Simulation summary

monoclinic C6H6CuN2O4 (C2/c) was studied in r2SCAN+rVV10 shifted to the HSE06 gap, where its direct absorption edge (α = 1 μm⁻¹) equals 3.80 eV, its calculated absorption onset relative to the band gap equals 0.07 eV, its direct absorption edge (α = 10 μm⁻¹) equals 3.89 eV, its direct absorption coefficient at 589 nm equals 0.00 per μm and its ideal solar cell efficiency η (thickness L = 0.5 μm, direct absorption) equals 0.3 %.

Within r2SCAN+rVV10 shifted to the HSE06 gap, trigonal KSrScBr6 (P-31c) is found to have a direct absorption edge (α = 1 μm⁻¹) of 4.79 eV, a calculated absorption onset relative to the band gap of 0.03 eV, a direct absorption edge (α = 10 μm⁻¹) of 4.83 eV, a direct absorption coefficient at 589 nm of 0.00 per μm and an ideal solar cell efficiency η (thickness L = 0.5 μm, direct absorption) of 0.0 %.

VO(AsO4) (P21/c) was studied in r2SCAN shifted to the HSE06 gap, where its direct absorption edge (α = 1 μm⁻¹) equals 4.02 eV, its calculated absorption onset relative to the band gap equals 0.04 eV, its direct absorption edge (α = 10 μm⁻¹) equals 4.10 eV, its direct absorption coefficient at 589 nm equals 0.00 per μm and its ideal solar cell efficiency η (thickness L = 0.5 μm, direct absorption) equals 0.0 %.

C18H14FNO2 (P-1) was studied in r2SCAN+rVV10 shifted to the HSE06 gap, where its direct absorption edge (α = 1 μm⁻¹) equals 3.59 eV, its calculated absorption onset relative to the band gap equals 0.04 eV, its direct absorption edge (α = 10 μm⁻¹) equals 3.72 eV, its direct absorption coefficient at 589 nm equals 0.00 per μm and its ideal solar cell efficiency η (thickness L = 0.5 μm, direct absorption) equals 0.9 %.

rhombohedral Cs6PbF8 (R-3) was studied in r2SCAN shifted to the HSE06 gap, where its direct absorption edge (α = 1 μm⁻¹) equals 6.22 eV, its calculated absorption onset relative to the band gap equals 0.08 eV, its direct absorption edge (α = 10 μm⁻¹) equals 6.34 eV, its direct absorption coefficient at 589 nm equals 0.00 per μm and its ideal solar cell efficiency η (thickness L = 0.5 μm, direct absorption) equals 0.0 %.

monoclinic BiMoO4F (C2/m) was studied in r2SCAN shifted to the HSE06 gap, where its direct absorption edge (α = 1 μm⁻¹) equals 4.75 eV, its calculated absorption onset relative to the band gap equals 0.15 eV, its direct absorption edge (α = 10 μm⁻¹) equals 4.94 eV, its direct absorption coefficient at 589 nm equals 0.00 per μm and its ideal solar cell efficiency η (thickness L = 0.5 μm, direct absorption) equals 0.0 %.

Within r2SCAN shifted to the HSE06 gap, tetragonal SCBO (I-42m) is found to have a direct absorption edge (α = 1 μm⁻¹) of 3.88 eV, a calculated absorption onset relative to the band gap of 0.02 eV, a direct absorption edge (α = 10 μm⁻¹) of 4.07 eV, a direct absorption coefficient at 589 nm of 0.00 per μm and an ideal solar cell efficiency η (thickness L = 0.5 μm, direct absorption) of 0.1 %.

Within r2SCAN shifted to the HSE06 gap, Y2Si(PO4)2(P2O7) (P21212) is found to have a direct absorption edge (α = 1 μm⁻¹) of 8.36 eV, a calculated absorption onset relative to the band gap of 0.80 eV, a direct absorption edge (α = 10 μm⁻¹) of 8.53 eV, a direct absorption coefficient at 589 nm of 0.00 per μm and an ideal solar cell efficiency η (thickness L = 0.5 μm, direct absorption) of 0.0 %.

tetragonal LiFe(HPO3)2 (I-42d) was studied in r2SCAN+U shifted to the HSE06 gap, where its direct absorption edge (α = 1 μm⁻¹) equals 4.14 eV, its calculated absorption onset relative to the band gap equals 0.01 eV, its direct absorption edge (α = 10 μm⁻¹) equals 4.21 eV, its direct absorption coefficient at 589 nm equals 0.00 per μm and its ideal solar cell efficiency η (thickness L = 0.5 μm, direct absorption) equals 0.0 %.

Within r2SCAN+rVV10 shifted to the HSE06 gap, trigonal KCuIF (P3m1) is found to have a direct absorption edge (α = 1 μm⁻¹) of 3.15 eV, a calculated absorption onset relative to the band gap of 0.02 eV, a direct absorption edge (α = 10 μm⁻¹) of 4.76 eV, a direct absorption coefficient at 589 nm of 0.00 per μm and an ideal solar cell efficiency η (thickness L = 0.5 μm, direct absorption) of 3.0 %.

Within r2SCAN shifted to the HSE06 gap, orthorhombic KUSbO6 (Ima2) is found to have a direct absorption edge (α = 1 μm⁻¹) of 4.01 eV, a calculated absorption onset relative to the band gap of 0.62 eV, a direct absorption edge (α = 10 μm⁻¹) of 4.17 eV, a direct absorption coefficient at 589 nm of 0.00 per μm and an ideal solar cell efficiency η (thickness L = 0.5 μm, direct absorption) of 0.1 %.

C16H15AgClN3 (P-1) was studied in r2SCAN+rVV10 shifted to the HSE06 gap, where its direct absorption edge (α = 1 μm⁻¹) equals 3.53 eV, its calculated absorption onset relative to the band gap equals 0.02 eV, its direct absorption edge (α = 10 μm⁻¹) equals 3.96 eV, its direct absorption coefficient at 589 nm equals 0.00 per μm and its ideal solar cell efficiency η (thickness L = 0.5 μm, direct absorption) equals 0.7 %.

orthorhombic Na2(H2SeO3)(SeO4)·H2O (Cmc21) was studied in r2SCAN shifted to the HSE06 gap, where its direct absorption edge (α = 1 μm⁻¹) equals 6.57 eV, its calculated absorption onset relative to the band gap equals 0.25 eV, its direct absorption edge (α = 10 μm⁻¹) equals 6.69 eV, its direct absorption coefficient at 589 nm equals 0.00 per μm and its ideal solar cell efficiency η (thickness L = 0.5 μm, direct absorption) equals 0.0 %.

monoclinic LiBH2 (Cm) was studied in r2SCAN shifted to the HSE06 gap, where its direct absorption edge (α = 1 μm⁻¹) equals 5.17 eV, its calculated absorption onset relative to the band gap equals 1.74 eV, its direct absorption edge (α = 10 μm⁻¹) equals 5.68 eV, its direct absorption coefficient at 589 nm equals 0.00 per μm and its ideal solar cell efficiency η (thickness L = 0.5 μm, direct absorption) equals 0.0 %.

Within r2SCAN shifted to the HSE06 gap, rhombohedral Ba2BN2Cl (R-3m) is found to have a direct absorption edge (α = 1 μm⁻¹) of 4.54 eV, a calculated absorption onset relative to the band gap of 1.21 eV, a direct absorption edge (α = 10 μm⁻¹) of 4.68 eV, a direct absorption coefficient at 589 nm of 0.00 per μm and an ideal solar cell efficiency η (thickness L = 0.5 μm, direct absorption) of 0.0 %.

Within r2SCAN+rVV10 shifted to the HSE06 gap, monoclinic Cs2Tl3Cl5 (C2/m) is found to have a direct absorption edge (α = 1 μm⁻¹) of 3.77 eV, a calculated absorption onset relative to the band gap of 0.04 eV, a direct absorption edge (α = 10 μm⁻¹) of 4.64 eV, a direct absorption coefficient at 589 nm of 0.00 per μm and an ideal solar cell efficiency η (thickness L = 0.5 μm, direct absorption) of 0.3 %.

KNaTeO3·3H2O (P31c) was studied in r2SCAN shifted to the HSE06 gap, where its direct absorption edge (α = 1 μm⁻¹) equals 5.89 eV, its calculated absorption onset relative to the band gap equals 0.43 eV, its direct absorption edge (α = 10 μm⁻¹) equals 6.04 eV, its direct absorption coefficient at 589 nm equals 0.00 per μm and its ideal solar cell efficiency η (thickness L = 0.5 μm, direct absorption) equals 0.0 %.

Within r2SCAN shifted to the HSE06 gap, orthorhombic Nd2NCl3 (Pbcn) (remark: 4f levels left out) is found to have a direct absorption edge (α = 1 μm⁻¹) of 4.62 eV, a calculated absorption onset relative to the band gap of 0.17 eV, a direct absorption edge (α = 10 μm⁻¹) of 4.86 eV, a direct absorption coefficient at 589 nm of 0.00 per μm and an ideal solar cell efficiency η (thickness L = 0.5 μm, direct absorption) of 0.0 %.

trigonal ordered Cs1.5Na0.5HgF4 (P-3m1) was studied in r2SCAN shifted to the HSE06 gap, where its direct absorption edge (α = 1 μm⁻¹) equals 4.77 eV, its calculated absorption onset relative to the band gap equals 0.07 eV, its direct absorption edge (α = 10 μm⁻¹) equals 5.51 eV, its direct absorption coefficient at 589 nm equals 0.00 per μm and its ideal solar cell efficiency η (thickness L = 0.5 μm, direct absorption) equals 0.0 %.

Within r2SCAN shifted to the HSE06 gap, triclinic GdTa3O9 (P-1) is found to have a direct absorption edge (α = 1 μm⁻¹) of 4.74 eV, a calculated absorption onset relative to the band gap of 0.40 eV, a direct absorption edge (α = 10 μm⁻¹) of 5.06 eV, a direct absorption coefficient at 589 nm of 0.00 per μm and an ideal solar cell efficiency η (thickness L = 0.5 μm, direct absorption) of 0.0 %.

Within r2SCAN shifted to the HSE06 gap, monoclinic Zn(H2PO2)2·H2O (P21/c) is found to have a direct absorption edge (α = 1 μm⁻¹) of 7.01 eV, a calculated absorption onset relative to the band gap of 0.26 eV, a direct absorption edge (α = 10 μm⁻¹) of 7.75 eV, a direct absorption coefficient at 589 nm of 0.00 per μm and an ideal solar cell efficiency η (thickness L = 0.5 μm, direct absorption) of 0.0 %.

Within r2SCAN+rVV10 shifted to the HSE06 gap, C5H18B9N (P-1) is found to have a direct absorption edge (α = 1 μm⁻¹) of 3.71 eV, a calculated absorption onset relative to the band gap of 0.02 eV, a direct absorption edge (α = 10 μm⁻¹) of 3.78 eV, a direct absorption coefficient at 589 nm of 0.00 per μm and an ideal solar cell efficiency η (thickness L = 0.5 μm, direct absorption) of 0.5 %.

monoclinic Ba6TeSe5 (C2/m) was studied in r2SCAN+rVV10 shifted to the HSE06 gap, where its direct absorption edge (α = 1 μm⁻¹) equals 2.90 eV, its calculated absorption onset relative to the band gap equals 0.25 eV, its direct absorption edge (α = 10 μm⁻¹) equals 3.20 eV, its direct absorption coefficient at 589 nm equals 0.00 per μm and its ideal solar cell efficiency η (thickness L = 0.5 μm, direct absorption) equals 5.2 %.

Within r2SCAN+rVV10 shifted to the HSE06 gap, NaOH·4H2O (C2) is found to have a direct absorption edge (α = 1 μm⁻¹) of 6.74 eV, a calculated absorption onset relative to the band gap of 0.27 eV, a direct absorption edge (α = 10 μm⁻¹) of 7.68 eV, a direct absorption coefficient at 589 nm of 0.00 per μm and an ideal solar cell efficiency η (thickness L = 0.5 μm, direct absorption) of 0.0 %.